DFT results

At the r2SCAN level, Ti2VAu [P4/mmm] shows a phonon resistivity ρph perpendicular to c at room temperature of 24.69 μΩ·cm, a phonon-limited electrical resistivity ρc at room temperature of 42.11 μΩ·cm, an electron-phonon coupling strength λ of 0.592 and an electron mean free path at room temperature of 3.206 nm.

At the HSE03+SOC level, Au1 K5 O2 Te1 [P4/mmm, No. 123] shows a lowest zone-centre optic mode frequency (negative when imaginary) of 60.21 1/cm.